Computed values

SrGaGe [P63/mmc] | r2SCAN | adhesion work on the Mg(0001) surface (r2SCAN meta-GGA): 1.01 J m-2 | wetting ratio W_ad/2γ with Mg(0001) (r²SCAN): 0.825
tetragonal CaLa5Te8 [No. 82], partner: Mg(0001), face: (1 1 0) | r2SCAN | adhesion work on the Mg(0001) surface (r2SCAN meta-GGA): 0.57 J m-2 | wetting ratio W_ad/2γ with Mg(0001) (r²SCAN): 0.467
YMgIn2 [I-42m], partner: Mg(0001), face: (1 0 1) | r2SCAN | adhesion work on the Mg(0001) surface (r2SCAN meta-GGA): 1.05 J m-2 | wetting ratio W_ad/2γ with Mg(0001) (r²SCAN): 0.86 | r2SCAN interface energy with Mg(0001): 0.38 J m-2
cubic Sc3InO [No. 221] | r2SCAN | adhesion work on the Mg(0001) surface (r2SCAN meta-GGA): 1.82 J m-2 | wetting ratio W_ad/2γ with Mg(0001) (r²SCAN): 1.493
orthorhombic TaV2C [No. 20], partner: Mg(0001) | r2SCAN | adhesion work on the Mg(0001) surface (r2SCAN meta-GGA): 2.12 J m-2 | wetting ratio W_ad/2γ with Mg(0001) (r²SCAN): 1.74 | r2SCAN interface energy with Mg(0001): 1.70 J m-2
Ti2Se [P63/mmc] | r2SCAN | adhesion work on the Mg(0001) surface (r2SCAN meta-GGA): 0.91 J m-2
trigonal Sc6Sn2O [No. 164] | r2SCAN | adhesion work on the Mg(0001) surface (r2SCAN meta-GGA): 1.55 J m-2 | wetting ratio W_ad/2γ with Mg(0001) (r²SCAN): 1.271
orthorhombic YNi2Al5 [No. 71] | r2SCAN | adhesion work on the Mg(0001) surface (r2SCAN meta-GGA): 1.57 J m-2 | r2SCAN interface energy with Mg(0001): 0.49 J m-2 | wetting ratio W_ad/2γ with Mg(0001) (r²SCAN): 1.281
cubic Ti3Si [No. 221], partner: Mg(0001), face: (1 1 1) | r2SCAN | adhesion work on the Mg(0001) surface (r2SCAN meta-GGA): 2.07 J m-2 | wetting ratio W_ad/2γ with Mg(0001) (r²SCAN): 1.69 | r2SCAN interface energy with Mg(0001): 0.45 J m-2
orthorhombic Li2Mg2Ga [No. 63] | r2SCAN | adhesion work on the Mg(0001) surface (r2SCAN meta-GGA): 0.98 J m-2 | r2SCAN interface energy with Mg(0001): 0.23 J m-2 | wetting ratio W_ad/2γ with Mg(0001) (r²SCAN): 0.80
orthorhombic MgCuGa [No. 38] | r2SCAN | adhesion work on the Mg(0001) surface (r2SCAN meta-GGA): 1.46 J m-2
orthorhombic Zr2CuAl5 [No. 55] | r2SCAN | adhesion work on the Mg(0001) surface (r2SCAN meta-GGA): 1.87 J m-2
cubic LiMg2Ga [No. 225] | r2SCAN | adhesion work on the Mg(0001) surface (r2SCAN meta-GGA): 1.08 J m-2 | r2SCAN interface energy with Mg(0001): 0.21 J m-2 | wetting ratio W_ad/2γ with Mg(0001) (r²SCAN): 0.886